Simulation summary

Crystal; Symmetry; Case; Functional; a-axis lattice constant [angstrom]; b [angstrom]; Cell length c [angstrom]; D_calc [g/cc]; Mean NN distance [angstrom]; Shortest Ag–X distance (X in the first shell) [angstrom]
Ag2TeO3; C2/m; -2% uniaxial strain along [100]; PBEsol; 11.32; 6.191; 7.402; 5.937; 2.012; 2.049